DFT results

Within r2SCAN molecular dynamics, one impact of a neutral 50 eV Ar atom on GaN(0001) with θ(Cl) = 3/4 ML, 1 ML being one per top Ga (incident along the normal, aimed at a point 0.1 Å from the highest atom, which is Cl, on a line that passes 0.13 Å from Cl 2.1 Å above the top and 0.40 Å from Ga at the top, slab at 0 K, depths below the host's highest atom, negative above it) (remark: one trajectory, not a mean) is found to have a projectile kinetic energy Ek at time 0.8 fs of 50.02 eV, a projectile kinetic energy Ek at time 5 fs of 49.95 eV, a projectile kinetic energy Ek at time 9.2 fs of 48.87 eV, a projectile kinetic energy Ek at time 13.5 fs of 41.63 eV, a projectile kinetic energy Ek at time 18.8 fs of 13.02 eV and a projectile kinetic energy Ek at time 20.1 fs of 6.92 eV.
The complex of substitutional Ti_Mo with off-centre F_Mo in Mo (Im-3m) (108-site supercell) was studied in RPBE on rescaled r2SCAN geometries (remark: not checked against measurements; may include binding to the vacancy beside F; only an order of magnitude, with no vibrational entropy), where its equilibrium log₁₀[c_pair/(c1 c2)] in dilute solution at 100 °C (c1 and c2 for unpaired atoms, all concentrations per host atom) equals 5.6 and its equilibrium log₁₀[c_pair/(c1 c2)] in dilute solution at 400 °C (c1 and c2 for unpaired atoms, all concentrations per host atom) equals 3.4.
The H interstitial next to a Ca-for-Y substitution in cubic Y2O3 (Ia-3) (charge -1, spin 1/2, on the Y site with 6 O at a mean 2.28 Å, about C1 symmetry, nucleus: O with 4 Y at 2.26 to 2.31 Å and 1 H at 2.51 Å, 2.51 Å from the atom with the most spin) was studied in DD-PBE0 on HSE06 geometries (remark: this charge is never the stable one), where its Fermi contact hyperfine coupling a_iso of ¹⁷O equals -15.2 MHz, its anisotropic ¹⁷O hyperfine coupling constant b (A∥ = a + 2b) equals -8.54 MHz, its electric quadrupole interaction constant eQV_zz/h of O-17 equals -0.86 MHz and its integrated spin magnetization in the atom's Voronoi volume equals 0.048 electrons.
Sc on Al's site next to Y on Al's site in wurtzite AlN (P63mc) (charge 0, atom: Y with 5 N at 2.16 to 2.99 Å, part of the defect) was studied in HSE06 ΔSCF on r2SCAN geometries (remark: such values missed their lab check, which had only other elements), where its Y 3d binding energy minus that of yttrium substituting for aluminum in charge state 0 equals -0.03 eV.
A Nb-for-Pb substitution in rock-salt PbSe (Fm-3m) was studied in HSE, where its d_min(Nb–Se), q = +3 equals 2.58 Å, its Δr(Nb) from the lattice site, q = +3 equals 0.01 Å, its d_min(Nb–Se), q = +2 equals 2.59 Å, its Δr(Nb) from the lattice site, q = +2 equals 0.01 Å, its d_min(Nb–Se), q = +1 equals 2.67 Å and its Δr(Nb) from the lattice site, q = +1 equals 0.05 Å.
Within ωB97M-V/SMD//B3LYP-D4, the aqueous reaction Si(OH)3-NH2 + HF2⁻ (Si–N scission, SiN_x cluster model) (1 further explicit water, etchant at 1 mol/L, associative path) (remark: this method missed its lab check; with so few waters the barrier may be far off; ωB97M-V's Si-N barriers are far below those from measured etch rates) is found to have a ΔG‡(25 °C, largest rise from reactants or any earlier minimum) of 47.1 kJ mol⁻¹, a per-bond log10 TST rate (rate in s⁻¹) for 1 M etchant at T = 25 °C of 4.5 and a log_10 of the per-bond second-order Eyring rate constant (M⁻¹ s⁻¹) at 25 °C in the dilute limit of 4.5.
Within HSE, Cl on O's site next to Ge on Zr's site in monoclinic ZrO2 (P21/c) (charge 0, spin 1/2, on the O site with 3 Zr at a mean 2.09 Å, about C1 symmetry, nucleus: Ge with 4 O at 1.82 to 2.16 Å and 1 Cl at 2.43 Å, part of the defect and with the most spin) (remark: this charge is never the stable one; the isotropic part lacks core polarization) is found to have a ⁷³Ge isotropic HF parameter a of -1131 MHz and a b(⁷³Ge) (hyperfine tensor with A∥ = a + 2b) of -11.7 MHz.
Within HSE06-D3//r2SCAN+rVV10, Cl2 adsorbed at the a-Al2O3 surface with an F density of 7.2 per nm² (coverage 0.90 per nm², intact) (remark: not checked against measurements; one small patch, and a learned potential made the glass; the surface is metastable, as it has a lower form) is found to have an adsorption energy E_ads (negative = exothermic) of -0.52 eV.